Computed values

monoclinic K8CoCuP4 in P2/m
functional: DFT (PBEsol)
max. atomic spin moment m_s: 1.707 Bohr magnetons
mixing energy relative to K4CuP2 and K4CoP2 in the R-3m structure: -4.941 meV per atom

pyrite-type RuSe2, neutral v_Ru center, 24-atom supercell
functional: r2SCAN meta-GGA
avg. 1NN radial relaxation around the defect (+ outward, − inward): 0.046 Å
largest atomic shift in the host crystal: 0.049 Å

Y2Se2Te in Immm, I substituting for Te, 1 in 7
functional: r2SCAN meta-GGA
substitutional energy: 0.5 eV

tetragonal Mg4AlSn in P4/mmm, (101)-oriented surface, d_slab = 15.4 Å
functional: r2SCAN meta-GGA
remark: doubtful
DOS near E_F (about ±0.2 eV): 0.342 states/eV per atom